formula, system, functional, remark, initial-state Zn 1s binding-energy shift (relative to its element's mean in the defect-free film) [eV], initial-state Zn 1s binding-energy shift (relative to the same atom without the defect) [eV]
amorphous In-Zn-O with In:Zn = 2:1, "Zn atom (bonded to 4 O; 2.97 Å from the defect) at an O vacancy holding two H (charge 0; as two H on metals; the missing O was bonded to 1 In and 2 Zn; nearest metals Zn at 2.0 Å, In at 2.1 Å, Zn at 2.3 Å, In at 3.4 Å and In at 3.4 Å)", DFT (r2SCAN), not checked against measurements; a learned potential made the glass; with the core hole its sign may differ, -0.26, 0.04
amorphous Ga-Zn oxide (Ga:Zn = 2:1), "Zn atom (bonded to 4 O; 3.66 Å from the defect) at an O vacancy holding one H (charge +1; as H on metal; the missing O was bonded to 2 Ga and 1 Zn; nearest metals Ga at 1.6 Å, Zn at 1.9 Å, Ga at 2.1 Å, Zn at 3.4 Å and Zn at 3.7 Å)", DFT (r2SCAN), "not checked against measurements; a learned potential made the glass; without the cell's charged background, about 0.2 eV higher per unit of positive charge; with the core hole its sign may differ", -0.21, -0.20
amorphous In-Zn-O with In:Zn = 1:1, "Zn atom (bonded to 4 O; 2.82 Å from the defect) at interstitial H (charge -1; as a hydroxyl; nearest metals In at 2.5 Å, In at 2.5 Å, In at 2.7 Å, Zn at 2.8 Å and In at 2.9 Å)", DFT (r2SCAN), "not checked against measurements; a learned potential made the glass; it may ionize in a larger cell; metals trap two of the electrons, and in HSE06 such forms are almost never as stable as charge +1; without the cell's charged background, about 0.2 eV higher per unit of positive charge; with the core hole its sign may differ", 0.41, 0.39
amorphous Ga-Zn-O with Ga:Zn = 1:5, "Zn atom (bonded to 4 O; 3.02 Å from the defect) at an O vacancy with one H 2.3 Å away (charge -1; as H on metal; the missing O was bonded to 1 Ga and 3 Zn; the metals nearest to the vacant site are Zn at 1.3 Å, Ga at 1.5 Å, Zn at 2.0 Å, Zn at 2.4 Å and Zn at 3.5 Å)", DFT (r2SCAN), "not checked against measurements; a learned potential made the glass; metals trap two of the electrons, and in HSE06 such forms are almost never as stable as charge +1; without the cell's charged background, about 0.2 eV higher per unit of positive charge; with the core hole its sign may differ", -0.15, 0.25
amorphous Ga-Zn-O with Ga:Zn = 1:1, "Zn atom (neighbours O at 1.93, 1.97, 2.23 and 2.35 Å; H at 1.66 Å; nearest metal Ga at 2.76 Å; 1.66 Å from the defect) at interstitial H (charge -1; as H on metal; nearest metals Zn at 1.7 Å, Ga at 1.8 Å, Zn at 2.6 Å, Ga at 2.7 Å and Zn at 2.7 Å)", DFT (r2SCAN), "not checked against measurements; a learned potential made the glass; usually not the lowest form at this charge; without the cell's charged background, about 0.2 eV higher per unit of positive charge; with the core hole its sign may differ", 0.24, 0.07
"In-Ga-Zn oxide (amorphous, 5:1:3 metal atomic ratio)", "Zn atom (bonded to 3 O; 3.88 Å from the defect) at an O vacancy holding one H (charge -1; as H on metal; the missing O was bonded to 2 In, 1 Ga and 1 Zn; nearest metals Ga at 1.8 Å, In at 2.1 Å, In at 2.2 Å, Zn at 2.2 Å and In at 3.5 Å)", DFT (r2SCAN), "not checked against measurements; a learned potential made the glass; it may ionize in a larger cell; metals trap two of the electrons, and in HSE06 such forms are almost never as stable as charge +1; without the cell's charged background, about 0.2 eV higher per unit of positive charge; with the core hole its sign may differ", 1.01, 0.05
"In-Ga-Zn oxide (amorphous, 1:2:1 metal atomic ratio)", "Zn atom (bonded to 4 O; 3.44 Å from the defect) (the lower in shift of 2 such) at interstitial H (charge -1; as H on metal; nearest metals Ga at 1.6 Å, In at 2.1 Å, Zn at 2.9 Å, Zn at 3.4 Å and Zn at 3.4 Å)", DFT (r2SCAN), "not checked against measurements; a learned potential made the glass; usually not the lowest form at this charge; includes a lasting rearrangement of the glass; without the cell's charged background, about 0.2 eV higher per unit of positive charge; with the core hole its sign may differ", -0.22, -0.22
"In-Ga-Zn oxide (amorphous, 1:4:1 metal atomic ratio)", "Zn atom (bonded to 5 O; 3.51 Å from the defect) at an O vacancy holding one H (charge -1; as H on metal; the missing O was bonded to 2 Ga and 1 Zn; nearest metals Ga at 1.5 Å, Ga at 1.5 Å, Zn at 2.1 Å, Zn at 3.5 Å and Zn at 3.6 Å)", DFT (r2SCAN), "not checked against measurements; a learned potential made the glass; metals trap two of the electrons, and in HSE06 such forms are almost never as stable as charge +1; without the cell's charged background, about 0.2 eV higher per unit of positive charge; with the core hole its sign may differ", 0.10, -0.09